First-principles data

compound & space group & system & theory & remark & result & experiment \\
\hline
hexagonal niobium disilicide & - & (0001)-oriented surface, t$_{film}$ = 6.6 Å & DFT-PBEsol & - & work function 4.14 eV & NbSi2 (P6222): work function 4.34 eV \\
gallium phosphide & - & Ga-site Si ($\mathrm{Si_{Ga}}$), with 12.5% silicon & PBE+D3 & doubtful & net spin moment of the cell 0.000 μB; largest spin moment on one atom 0.000 μB & - \\
Zn$_{2}$SiGeP$_{4}$ & I-4, tetragonal & - & DFT-PBE & - & volume 19.9 Å³/atom & - \\
ZrVS$_{2}$Se$_{2}$ & Pm, monoclinic & - & PBE+D3(BJ) & - & density of states within about 0.2 eV of the Fermi level 0.482 states/eV per atom; spin polarisation near the Fermi level 73.19 %; largest spin moment on one atom 1.101 μB & - \\